Simulation summary

Crystal & Space group & Theory & Result \\
\hline
C10H12O3N2 & P1 & r²SCAN+rVV10 shifted to the HSE06 gap & RI at 589 nm (22° from the c axis) 1.53; refractive index at 589 nm in a direction 45° from the a axis 1.63; RI at 589 nm (vibration direction 35° from b) 1.68 \\
AlInTe$_{2}$ & #122 & r²SCAN+rVV10 shifted to the HSE06 gap & n$_{o}$(589 nm) 4.44; real part of the refractive index for E ∥ c at 589 nm 3.55 \\
Br$_{6}$CsHgTl & #149 & r²SCAN+rVV10 shifted to the HSE06 gap & n$_{o}$(589 nm) 2.03; real part of the refractive index for E ∥ c at 589 nm 1.99 \\
CaCdHP & #186 & r²SCAN shifted to the HSE06 gap & n$_{o}$(589 nm) 3.11; real part of the refractive index for E ∥ c at 589 nm 2.86 \\
Fe$_{2}$MgNbO$_{6}$ & #1 & r²SCAN+U shifted to the HSE06 gap & refractive index at 589 nm nearly normal to the ab plane 2.25; RI at 589 nm (vibration direction 56° from b) 2.38; refractive index at 589 nm in a direction 26° from the a axis 2.40 \\
HfLi$_{3}$S$_{8}$Sc$_{3}$ & #166 & r²SCAN shifted to the HSE06 gap & n$_{o}$(589 nm) 2.79; real part of the refractive index for E ∥ c at 589 nm 2.50 \\
HSSeU & #160 & r²SCAN+rVV10 shifted to the HSE06 gap & n$_{o}$(589 nm) 3.28; real part of the refractive index for E ∥ c at 589 nm 3.09 \\
AlF$_{6}$LiV & #163 & r²SCAN+U shifted to the HSE06 gap & n$_{o}$(589 nm) 1.46; real part of the refractive index for E ∥ c at 589 nm 1.44 \\
Rb2U3PuO12 & R-3m & r²SCAN shifted to the HSE06 gap & n$_{o}$(589 nm) 1.96; real part of the refractive index for E ∥ c at 589 nm 2.02 \\
As$_{2}$FrPa & #166 & r²SCAN+rVV10 shifted to the HSE06 gap & n$_{o}$(589 nm) 5.63; real part of the refractive index for E ∥ c at 589 nm 3.38 \\
Sr2Bi2O2S3 & C2/m & r²SCAN shifted to the HSE06 gap+SOC & RI at 589 nm (3° from the c axis) 2.37; refractive index nearly perpendicular to (100) at a wavelength of 589 nm 3.65; refractive index along the b axis at 589 nm 3.86 \\
DyK$_{2}$O$_{8}$RbV$_{2}$ & #164 & r²SCAN shifted to the HSE06 gap & n$_{o}$(589 nm) 1.84; real part of the refractive index for E ∥ c at 589 nm 1.91 \\
Cl$_{4}$CuFr & #15 & r²SCAN+rVV10 shifted to the HSE06 gap & RI at 589 nm (12° from the c axis) 2.22; refractive index along the b axis at 589 nm 2.55; refractive index at 589 nm in a direction 28° from the a axis 4.34 \\
Li$_{6}$P$_{4}$W & #186 & r²SCAN shifted to the HSE06 gap & n$_{o}$(589 nm) 4.04; real part of the refractive index for E ∥ c at 589 nm 5.52 \\
Np$_{2}$Se$_{6}$Tl$_{2}$Zr & #12 & r²SCAN+rVV10 shifted to the HSE06 gap & refractive index at 589 nm in a direction 3° from the a axis 2.39; refractive index along the b axis at 589 nm 2.66; refractive index at 589 nm nearly normal to the ab plane 3.00 \\
Ba(IO3)2·H2O & C2/c & r²SCAN shifted to the HSE06 gap & refractive index along the b axis at 589 nm 1.83; refractive index at 589 nm in a direction 24° from the a axis 1.86; RI at 589 nm (65° from the c axis) 1.96 \\